Calculations on Co₂LuSi₂ in I4/mmm with phonons alone in PBEsol, at 300 K yield an electron MFP at 300 K of 10.9 nm. Calculations on GaZnDy in P-6m2 with phonons alone in r2SCAN, at 300 K yield an electron MFP at 300 K of 26.4 nm. Calculations on B1 HfC with phonons alone in PBEsol, at 300 K yield an electron MFP at 300 K of 24.2 nm. Calculations on SnTi₂Hf₃B₈ in P-6m2 with phonons alone in PBEsol, at 300 K yield an electron MFP at 300 K of 26.2 nm. With phonons alone in PBEsol, at 300 K, we obtain for delta-HfN an electron MFP at 300 K of 6.1 nm. With phonons alone in PBEsol, at 300 K, we obtain for Sc2MgTiB4N2 in R-3m an electron MFP at 300 K of 32.5 nm. Calculations on CoNiBe2 in Fm-3m with phonons alone in PBEsol, at 300 K yield an electron MFP at 300 K of 24.0 nm. With phonons alone in PBEsol, at 300 K, we obtain for HfScB₄ in Pmma an electron MFP at 300 K of 17.8 nm. Calculations on PtTe in R-3m with phonons alone in PBEsol, at 300 K yield an electron MFP at 300 K of 9.3 nm. Calculations on ZnAg₃Pd₂ in P4/mmm with phonons alone in PBEsol, at 300 K yield an electron MFP at 300 K of 48.1 nm. With phonons alone in PBEsol, at 300 K, we obtain for Rh₃Li₂As in P-3m1 an electron MFP at 300 K of 13.5 nm. With phonons alone in PBEsol, at 300 K, we obtain for Ti₃ScN₄ in Pm-3m an electron MFP at 300 K of 5.0 nm. With phonons alone in PBEsol, at 300 K, we obtain for Sc3S4 in Cmmm an electron MFP at 300 K of 10.9 nm. With phonons alone in PBEsol, at 300 K, we obtain for HoNbB4 in P6/mmm an electron MFP at 300 K of 25.9 nm. Calculations on C14 Laves phase ScTc2 in P63/mmc with phonons alone in r2SCAN, at 300 K yield an electron MFP at 300 K of 1.6 nm. Calculations on YB2C2 in I4/mcm with phonons alone in PBEsol, at 300 K yield an electron MFP at 300 K of 11.1 nm.